Calculated properties

Se4Ti5 [I4/m, tetragonal], Nb on the Ti site (Nb_Ti) (7-fold site), site fraction 1/15; hybrid DFT (HSE06); density of states within about 0.4 eV of the Fermi level: 0.511 states/eV per atom
B2Fe5Si [I4/mcm, tetragonal], Ag on the Si site (Ag_Si), site fraction 1/4; hybrid DFT (HSE06); density of states within about 0.4 eV of the Fermi level: 0.262 states/eV per atom; spin polarisation near the Fermi level: -25.44 %; net spin moment of the cell: 52.06 μB; largest spin moment on one atom: 2.916 μB
Sc6Ga2N [Fm-3m], (111) surface, 15.0 Å film; hybrid DFT (HSE06) (remark: doubtful: it includes the strain energy of another functional's geometry); surface energy: 1.27 J/m2
ordered Mg0.4Zn0.6S0.6Te0.4 [R3m, rhombohedral], neutral native Zn interstitial (Zn_i), cell size N_atoms = 30; r2SCAN+rVV10+SOC; calculated widest gap near the Fermi level: 0.904 eV; calculated gap between filled and empty levels: 0.904 eV
MgZrPtPd [F-43m]; HSEsol; density of states within about 0.4 eV of the Fermi level: 0.482 states/eV per atom
zinc monoselenide (ZnSe) [R3m, rhombohedral]; DFT (r2SCAN); lattice constant a: 4.003 Å; lattice constant c: 39.34 Å
SSbTe [P-1, triclinic]; SOGGA; shear modulus (Hill average): 12.26 GPa; Young's modulus (Hill average): 31.49 GPa; Poisson's ratio (Hill average): 0.284; longitudinal speed of sound in a polycrystal: 2.655 km/s; transverse speed of sound in a polycrystal: 1.458 km/s; elastic Debye temperature: 161.3 K
Au2ScSi [Cmcm, orthorhombic], (001) facet, 3.5 Å thick; DFT (PBEsol); mean distance to the nearest neighbour: 2.611 Å; distance between the film's outermost nuclei: 2.824 Å; shortest distance between two atoms: 2.602 Å